{"compound": "Al₆Cu₃Co", "space_group": "No. 156", "method": "WC", "N(E) within ~0.2 eV of EF [states/eV per atom]": 0.191}
{"compound": "SrCd2", "space_group": "Imma", "system": "(110) surface, 8.5 Å film", "method": "WC", "N(E) within ~0.2 eV of EF [states/eV per atom]": 0.706}
{"compound": "InAu(001) surface", "space_group": "No. 63", "system": "8.5-Å-thick slab", "method": "HSE06 hybrid DFT", "N(E) within ~0.2 eV of EF [states/eV per atom]": 0.379}
{"compound": "NbRuO₄(100) surface", "space_group": "No. 113", "system": "7.2-Å-thick slab", "method": "HSE06 hybrid DFT", "N(E) within ~0.2 eV of EF [states/eV per atom]": 0.316}
{"compound": "Bi₃Sb₂Te₂(100) surface", "space_group": "No. 12", "system": "14.4-Å-thick slab", "method": "r2SCAN meta-GGA", "N(E) within ~0.2 eV of EF [states/eV per atom]": 0.299}
{"compound": "Sn₂Al₃RuSc₃(101̄0) surface", "space_group": "No. 189", "system": "6.0-Å-thick slab", "method": "HSE06 hybrid DFT", "N(E) within ~0.2 eV of EF [states/eV per atom]": 0.465}
{"compound": "Ta8Ni", "space_group": "I4/mmm", "system": "(110) surface, 13.5 Å film", "method": "HSEsol", "N(E) within ~0.2 eV of EF [states/eV per atom]": 0.860}
{"compound": "PtFeTiLi", "space_group": "No. 216", "method": "DFT-LDA", "N(E) within ~0.2 eV of EF [states/eV per atom]": 0.994, "mean carrier speed at the Fermi energy [10⁵ m/s]": 2.940, "largest on-site spin moment [Bohr magnetons]": 0.073}
{"compound": "Au₂Pd(101̄1) surface", "space_group": "No. 166", "system": "3.7-Å-thick slab", "method": "r2SCAN+SOC", "N(E) within ~0.2 eV of EF [states/eV per atom]": 0.641}
{"compound": "Sn₂AsTe(112̄0) surface", "space_group": "No. 160", "system": "8.2-Å-thick slab", "method": "r2SCAN meta-GGA", "N(E) within ~0.2 eV of EF [states/eV per atom]": 0.167}
{"compound": "Bi₃Sr₂(001) surface", "space_group": "No. 52", "system": "9.9-Å-thick slab", "method": "DFT (PBEsol)", "N(E) within ~0.2 eV of EF [states/eV per atom]": 0.506}
{"compound": "GaPt₂CaSi(100) surface", "space_group": "No. 129", "system": "4.1-Å-thick slab", "method": "TM", "remark": "doubtful", "N(E) within ~0.2 eV of EF [states/eV per atom]": 0.535}